Simulation summary

Al2Ga3P4Sb in #160
functional: PET-OMAD-S (machine-learned potential)
formation enthalpy: -0.37 eV/atom

K2GeBr4 in #12, -1% biaxial strain in the (001) plane
functional: B3PW91
computed minimum direct band gap: 3.833 eV

Zr2GeC in #166
functional: PBEsol
DOS within ~0.2 eV of EF: 0.412 states/eV per atom
average vF: 5.146 10⁵ m/s
isotropically averaged Drude plasma energy: 4.707 eV
Drude plasma frequency for light polarized in the basal plane: 5.082 eV
unscreened plasma frequency along c: 3.847 eV
⟨ρλ⟩ (orientational average): 14.52 10⁻¹⁶ Ω m²

α-manganese monoselenide
functional: r2SCAN
remark: not the ground state; without LO-TO splitting
highest optical phonon frequency at Γ: 127 cm-1

LaScPt2Zn in I-4m2, +1.5% biaxial strain in the (001) plane
functional: PBEsol
DOS within ~0.2 eV of EF: 0.722 states/eV per atom
strain energy per atom: 3.489 meV/atom
avg. in-plane stress (+ = tension): 1.814 GPa

AlOsMn in #129, +2% uniaxial strain along [100], other dimensions held
functional: HSE06
lowest Γ-point phonon frequency excluding acoustic modes (imaginary reported as negative): 122.5 cm-1

Pt2PdBaO6 in #65
functional: HSE06
remark: doubtful
computed minimum direct band gap: 1.373 eV

InY2CaC in #123
functional: SevenNet-0 (machine-learned potential)
second-order elastic constant C44: 29.28 GPa
ν (Hill average): 0.277
longitudinal acoustic velocity (polycrystalline average): 4.883 km s⁻¹
transverse sound velocity vt of the polycrystalline aggregate: 2.711 km s⁻¹
θD from elastic constants: 310.3 K